First-principles data

Crystal  System  Theory  Remark  Transition level above valence band of amorphous InGaZnO4 (+3/+2) [eV]  Transition level above valence band of amorphous InGaZnO4 (+1/0) [eV]
nitrogen substituting for oxygen near the interface of amorphous SiO2 on amorphous InGaZnO4, model 2  at a depth of 3.5 Å in amorphous InGaZnO4 from interface 2  HISS  one site in one model; a metastable level in HSE06; the glass itself may hold the carrier; includes a wider rearrangement of the stack; the same calculation in HSE06 missed its lab check  2.97  0.86